[r²SCAN+rVV10] RbRhSn₃ (P6₃/mmc): bulk modulus = 55 GPa